Simulation summary

formula, system, method, remark, O 1s BE shift (initial state only) vs. mean O BE of the defect-free film [eV], initial-state ΔBE(O 1s) vs. the same atom without the defect [eV]
amorphous InGaZnO4, "O atom (bonded to 2 In and 1 Ga; to 2 In and 2 Ga without the defect; 3.72 Å from the defect) at interstitial H (charge +1; as a hydroxyl; nearest metals Ga at 2.3 Å, In at 2.6 Å, Ga at 2.6 Å, Zn at 2.7 Å and Ga at 2.9 Å)", r²SCAN, "not checked against measurements; a learned potential made the glass; without the cell's charged background, about 0.2 eV higher per unit of positive charge; with the core hole its sign may differ", 0.07, -0.08
amorphous In-Ga-Zn oxide (In:Ga:Zn = 2:1:3), "O atom (bonded to 2 In and 1 Zn; to 3 In and 1 Zn without the defect; 2.72 Å from the defect) at an O vacancy (charge 0; the missing O was bonded to 1 In and 2 Zn; nearest metals In at 1.2 Å, Zn at 2.3 Å, Zn at 2.4 Å, In at 3.0 Å and Zn at 3.1 Å)", r²SCAN, not checked against measurements; a learned potential made the glass; includes a lasting rearrangement of the glass; with the core hole its sign may differ, 0.28, 0.06
amorphous In-Ga-O with In:Ga = 3:1, "O atom (bonded to 4 In; 2.86 Å from the defect) at an O vacancy holding two H (charge +2; as one H on metal and a hydroxyl; the missing O was bonded to 2 In and 2 Ga; nearest metals Ga at 2.0 Å, In at 2.2 Å, Ga at 2.2 Å, In at 2.7 Å and Ga at 3.4 Å)", r²SCAN, "not checked against measurements; a learned potential made the glass; without the cell's charged background, about 0.2 eV higher per unit of positive charge; with the core hole its sign may differ", -0.14, 0.09
non-crystalline In–Ga–Zn oxide with [In]:[Ga]:[Zn] = 5:1:3, "O atom (bonded to 2 In and 1 Ga; 2.73 Å from the defect) at interstitial H (charge -1; as H on metal; nearest metals Zn at 1.7 Å, In at 1.8 Å, Zn at 2.6 Å, Zn at 3.1 Å and Ga at 3.2 Å)", r²SCAN, "not checked against measurements; a learned potential made the glass; usually not the lowest form at this charge; without the cell's charged background, about 0.2 eV higher per unit of positive charge; with the core hole its sign may differ", -0.20, -0.17
non-crystalline In–Ga–Zn oxide with [In]:[Ga]:[Zn] = 3:1:2, "O atom (bonded to 3 In and 1 Zn; 3.90 Å from the defect) at an O vacancy holding two H (charge 0; as two H on metals; the missing O was bonded to 2 In and 1 Ga; nearest metals Ga at 1.8 Å, In at 2.1 Å, In at 2.4 Å, Ga at 3.4 Å and Zn at 3.5 Å)", r²SCAN, not checked against measurements; a learned potential made the glass; with the core hole its sign may differ, -0.16, -0.02
non-crystalline In–Ga–Zn oxide with [In]:[Ga]:[Zn] = 1:3:6, "O atom (bonded to 3 Ga; 2.82 Å from the defect) at interstitial H (charge -1; as H on metal; nearest metals Ga at 1.6 Å, Ga at 2.3 Å, Zn at 2.6 Å, Zn at 3.1 Å and Zn at 3.3 Å)", r²SCAN, "not checked against measurements; a learned potential made the glass; usually not the lowest form at this charge; without the cell's charged background, about 0.2 eV higher per unit of positive charge; with the core hole its sign may differ", -0.18, 0.04
amorphous In-Ga-Zn oxide (In:Ga:Zn = 5:1:6), "O atom (bonded to 1 In and 3 Zn; 3.92 Å from the defect) at interstitial H (charge -1; as a hydroxyl; nearest metals In at 2.2 Å, Zn at 2.4 Å, Zn at 2.5 Å, In at 2.5 Å and In at 2.9 Å)", r²SCAN, "not checked against measurements; a learned potential made the glass; metals trap two of the electrons, and in HSE06 such forms are almost never as stable as charge +1; includes a lasting rearrangement of the glass; without the cell's charged background, about 0.2 eV higher per unit of positive charge; with the core hole its sign may differ", 0.13, 0.19
non-crystalline In–Ga–Zn oxide with [In]:[Ga]:[Zn] = 1:2:1, "O atom (bonded to 1 Ga and 2 Zn; to 1 Ga and 3 Zn without the defect; 3.81 Å from the defect) at an O vacancy (charge +2; the missing O was bonded to 3 Ga; nearest metals Ga at 2.0 Å, Ga at 2.1 Å, Ga at 2.2 Å, Zn at 2.7 Å and Zn at 3.1 Å)", r²SCAN, "not checked against measurements; a learned potential made the glass; without the cell's charged background, about 0.2 eV higher per unit of positive charge; with the core hole its sign may differ", -0.67, -0.29